Simulation summary

formula	symmetry	case	theory	remark	result
CaMg2Bi2	P-3m1	at 0.5 GPa	GGA-PBEsol	without LO-TO splitting	top zone-centre optical mode 236 cm^-1
SrAl2H2	#164	-	GGA-PBEsol	-	D(E) averaged from about 0.2 eV below to about 0.2 eV above E_F 0.057 states/eV per atom; Voigt–Reuss–Hill shear modulus 39.77 GPa; Young's modulus (Voigt–Reuss–Hill average) 91.86 GPa; elastic tensor component C11 126.7 GPa; elastic tensor component C12 29.27 GPa; elastic tensor component C13 22.24 GPa